DFT results

BeCN2 (space group Pbcm, no. 57) | DFT (r2SCAN) | crystallographic density Dx 2.19 g/cm3 | E_compound − E_competing phases 5 meV atom⁻¹ | cohesive energy per atom 5.84 eV/atom
SrCaNd2Co4 (space group Pm) | DFT (r2SCAN) | crystallographic density Dx 5.18 g/cm3 | E_compound − E_competing phases 61 meV atom⁻¹ | Fermi-level density of states 0.47 per eV per atom
CsCaP (space group P4/nmm, no. 129) | LAK | crystallographic density Dx 3.22 g/cm3 | E_compound − E_competing phases -113 meV atom⁻¹
MgIn2Te4 (space group I-4, no. 82) | r2SCAN+rVV10 | crystallographic density Dx 5.15 g/cm3 | E_compound − E_competing phases -11 meV atom⁻¹ | cohesive energy per atom 3.05 eV/atom; vs measured: MgIn2Te4 (β-Cu2HgI4 type, I-42m): density 5.39 g/cm³
Ba3SrO3 (space group R3m, no. 160) | DFT (r2SCAN) | crystallographic density Dx 5.26 g/cm3 | E_compound − E_competing phases 100 meV atom⁻¹ | cohesive energy per atom 4.68 eV/atom | Fermi-level density of states 0.40 per eV per atom
V2Mn3C3 (space group R-3m), no spin | DFT (r2SCAN) | crystallographic density Dx 6.75 g/cm3 | cohesive energy per atom 5.26 eV/atom | Fermi-level density of states 0.858 per eV per atom
ZrTaN3 (space group R3c, no. 161) | DFT (r2SCAN) | crystallographic density Dx 8.61 g/cm3 | E_compound − E_competing phases 62 meV atom⁻¹ | cohesive energy per atom 7.08 eV/atom
Mn2SiO5 (space group P-1, no. 2) | r2SCAN+U | crystallographic density Dx 4.37 g/cm3 | E_compound − E_competing phases 80 meV atom⁻¹
Pt2BeSi (space group Pmn2_1, no. 31) | DFT (r2SCAN) | crystallographic density Dx 13.06 g/cm3 | E_compound − E_competing phases 75 meV atom⁻¹ | cohesive energy per atom 5.63 eV/atom | Fermi-level density of states 0.35 per eV per atom
Y2W2O7 (space group C2, no. 5) | r2SCAN+U | crystallographic density Dx 7.98 g/cm3 | E_compound − E_competing phases 152 meV atom⁻¹
Al2SnO5 (space group P2_1/c, no. 14) | r2SCAN+rVV10 | crystallographic density Dx 5.40 g/cm3 | E_compound − E_competing phases 32 meV atom⁻¹ | cohesive energy per atom 5.96 eV/atom
Cu5FeGa2Rh4O13 (space group P-6m2, no. 187) | r2SCAN+U | crystallographic density Dx 6.57 g/cm3 | E_compound − E_competing phases 36 meV atom⁻¹